{"formula": "Y3TiO5(OH)3", "sg": "P21/m", "xc": "r2SCAN", "CBM effective mass [mₑ]": 5.90}
{"formula": "Na2CaP4O12", "sg": "P4/nbm", "xc": "r2SCAN", "CBM effective mass [mₑ]": 0.52}